Computed values

r²SCAN gives Y2PS in R-3m a real dielectric function ε1(633 nm) of 1.1 and an optical dielectric constant (imaginary part, 633 nm) of 0.77.
r²SCAN predicts that BaLaRh2N2 in P-4m2 has a Ba-site Vzz of -13.1 ×10²¹ V/m², an EFG asymmetry (Ba) of 0.00, an absolute value of the nuclear quadrupole coupling constant of barium of 74.5 MHz, a maximum barium nuclear quadrupole resonance (NQR) frequency of 37.2 MHz, a La-site Vzz of -5.12 ×10²¹ V/m² and an EFG asymmetry (La) of 0.00.